formula & system & theory & remark & result \\
\hline
InGaZnO$_{4}$ (amorphous, low density, 5.24 g/cm³) & Ga atom (neighbours O at 1.84, 1.88 and 1.88 Å; H at 1.63 Å; nearest metal In at 3.01 Å; 1.62 Å from the defect) at an O vacancy holding two H (charge +2; as one H on metal and a hydroxyl; the missing O was bonded to 1 In, 1 Ga and 1 Zn; nearest metals Ga at 1.6 Å, Zn at 2.0 Å, Zn at 3.0 Å, In at 3.0 Å and In at 3.6 Å) & LAK ΔSCF on r2SCAN geometries & not checked against measurements; a learned potential made the glass; without the cell's charged background, about 0.2 eV higher per unit of positive charge & core-level Ga 2p binding-energy shift (relative to its element's mean in the defect-free film) 0.35 eV \\
Ga$_{2}$O$_{3}$ in the amorphous state & Ga atom (with a share of the trapped electrons; neighbours O at 1.88, 1.96, 1.97 and 2.18 Å; nearest metal Ga at 2.41 Å; 3.43 Å from the defect) at interstitial H (charge -1; as a hydroxyl; nearest metals Ga at 2.2 Å, Ga at 2.7 Å, Ga at 3.0 Å, Ga at 3.2 Å and Ga at 3.3 Å) & LAK ΔSCF on r2SCAN geometries & not checked against measurements; a learned potential made the glass; metals trap two of the electrons, and in HSE06 such forms are almost never as stable as charge +1; includes a lasting rearrangement of the glass; without the cell's charged background, about 0.2 eV higher per unit of positive charge & core-level Ga 2p binding-energy shift (relative to its element's mean in the defect-free film) -0.91 eV \\
amorphous 2:1:2 indium-gallium-zinc oxide & Ga atom (neighbours O at 1.82, 1.87, 1.91 and 1.96 Å; nearest metal Zn at 2.85 Å; 2.78 Å from the defect) at an O vacancy (charge +2; the missing O was bonded to 1 In and 2 Ga; nearest metals Ga at 2.6 Å, In at 2.7 Å, Ga at 2.8 Å, Zn at 3.3 Å and Ga at 3.3 Å) & r2SCAN ΔSCF & not checked against measurements; a learned potential made the glass; without the cell's charged background, about 0.2 eV higher per unit of positive charge & core-level Ga 2p binding-energy shift (relative to its element's mean in the defect-free film) 0.68 eV \\
Al$_{0.25}$Ga$_{0.75}$N(0001)–Al$_{2}$O$_{3}$ interface structure & Ga atom (bonded to 2 N at 2.00 to 2.01 Å and 1 Al at 2.77 Å; 2.3 Å from the defect's centre; 0.5 Å into the Al0.25Ga0.75N from the interface at the Ga face (0001) of Al0.25Ga0.75N) at an N vacancy (charge +1; 1.5 Å into the Al0.25Ga0.75N from the interface at the Ga face (0001) of Al0.25Ga0.75N) in a stack & PBEsol ΔSCF on HSE06 geometries & atoms' shifts narrowly missed their lab check; one small model of the interface; the glass has partly ordered; includes a wider rearrangement of the stack; atoms move off their sites & core-level Ga 2p binding-energy shift (relative to the same atom without the defect) -0.24 eV; initial-state part of the Ga 2p shift (relative to the same atom without the defect) 0.13 eV; final-state (screening) part of the Ga 2p shift (relative to the same atom without the defect) -0.37 eV \\
amorphous Ga-Zn oxide (Ga:Zn = 5:1) & metal with a share of the trapped electrons at interstitial H (charge -1; with two electrons trapped on metals) & HSE06 ΔSCF on r2SCAN geometries & not checked against measurements; a learned potential made the glass; without the cell's charged background, about 0.2 eV higher per unit of positive charge; some sites may ionize in a larger cell; some sites include a lasting rearrangement of the glass; most sites are probably less stable than at charge +1 & core-level Ga 2p binding-energy shift (relative to its element's mean in the defect-free film, mean over 12 sites where that is Ga) -0.61 eV; core-level Ga 2p binding-energy shift (relative to its element's mean in the defect-free film, lowest of 12 sites where that is Ga) -1.12 eV; core-level Ga 2p binding-energy shift (relative to its element's mean in the defect-free film, highest of 12 sites where that is Ga) 0.05 eV \\
amorphous 1:3:2 indium-gallium-zinc oxide & Ga atom (with a share of the trapped electrons; neighbours O at 1.85, 1.89 and 1.99 Å; nearest metal Ga at 2.53 Å; 1.61 Å from the defect) at an O vacancy (charge 0; the missing O was bonded to 3 Ga; nearest metals Ga at 1.4 Å, Ga at 1.6 Å, Ga at 3.3 Å, Zn at 3.3 Å and Zn at 3.3 Å) & HSE06 ΔSCF on r2SCAN geometries & not checked against measurements; a learned potential made the glass & core-level Ga 2p binding-energy shift (relative to its element's mean in the defect-free film) -0.40 eV \\
GaN & vacancy–magnesium defect pair (V$_{N}$–Mg$_{Ga}$), charge 0, atom: Ga with 3 N at 1.95 Å, 1.9 Å from the defect & PBEsol ΔSCF on r2SCAN geometries & such values missed their lab check, which had only other elements & core-level Ga 2p binding-energy shift (relative to the perfect crystal) 0.21 eV \\
amorphous In-Ga oxide (In:Ga = 1:5) & Ga atom (with a share of the trapped electrons; neighbours O at 1.92, 1.93, 2.00 and 2.15 Å; nearest metal Ga at 2.44 Å; 1.85 Å from the defect) at an O vacancy (charge 0; the missing O was bonded to 3 Ga; nearest metals Ga at 1.5 Å, Ga at 1.8 Å, Ga at 2.1 Å, Ga at 3.2 Å and Ga at 3.5 Å) & LAK ΔSCF on r2SCAN geometries & not checked against measurements; a learned potential made the glass & core-level Ga 2p binding-energy shift (relative to its element's mean in the defect-free film) -0.65 eV \\
non-crystalline In-Ga oxide of metal composition In:Ga = 1:1 & Ga atom (with a share of the trapped electrons; neighbours O at 1.89, 1.93 and 1.96 Å; nearest metal In at 2.77 Å; 1.69 Å from the defect) at an O vacancy holding one H (charge -1; as H on metal; the missing O was bonded to 3 In and 1 Ga; nearest metals Ga at 1.7 Å, In at 1.8 Å, In at 2.5 Å, Ga at 3.6 Å and Ga at 3.7 Å) & r2SCAN ΔSCF & not checked against measurements; a learned potential made the glass; metals trap two of the electrons, and in HSE06 such forms are almost never as stable as charge +1; without the cell's charged background, about 0.2 eV higher per unit of positive charge & core-level Ga 2p binding-energy shift (relative to its element's mean in the defect-free film) -0.47 eV \\
amorphous 1:2:1 indium-gallium-zinc oxide & Ga atom (neighbours O at 1.80, 1.85, 1.85 and 1.93 Å; nearest metal In at 2.92 Å; 2.48 Å from the defect) at an O vacancy (charge +2; the missing O was bonded to 1 In and 2 Ga; nearest metals Ga at 2.1 Å, In at 2.4 Å, Ga at 2.5 Å, Ga at 3.2 Å and Ga at 3.4 Å) & HSE06 ΔSCF on r2SCAN geometries & not checked against measurements; a learned potential made the glass; without the cell's charged background, about 0.2 eV higher per unit of positive charge & core-level Ga 2p binding-energy shift (relative to its element's mean in the defect-free film) 0.49 eV \\
amorphous Ga-Zn oxide (Ga:Zn = 1:2) & metal with a share of the trapped electrons at an O vacancy (charge 0) & r2SCAN ΔSCF & not checked against measurements; a learned potential made the glass; some sites include a lasting rearrangement of the glass & core-level Ga 2p binding-energy shift (relative to its element's mean in the defect-free film, mean over 9 sites where that is Ga) -0.22 eV; core-level Ga 2p binding-energy shift (relative to its element's mean in the defect-free film, lowest of 9 sites where that is Ga) -0.47 eV; core-level Ga 2p binding-energy shift (relative to its element's mean in the defect-free film, highest of 9 sites where that is Ga) 0.07 eV; scatter (1σ) of the core-level Ga 2p binding-energy shift (over 9 sites where that is Ga) 0.18 eV \\
amorphous In-Ga-Zn oxide (In:Ga:Zn = 1:1:2) & Ga atom (neighbours O at 1.87, 1.90, 1.93, 1.97 and 2.18 Å; nearest metal In at 2.94 Å; 2.25 Å from the defect) at interstitial H (charge +1; as a hydroxyl; nearest metals Ga at 2.3 Å, Zn at 2.4 Å, Zn at 2.5 Å, Zn at 2.6 Å and In at 3.1 Å) & r2SCAN ΔSCF & not checked against measurements; a learned potential made the glass; without the cell's charged background, about 0.2 eV higher per unit of positive charge & core-level Ga 2p binding-energy shift (relative to its element's mean in the defect-free film) 0.19 eV \\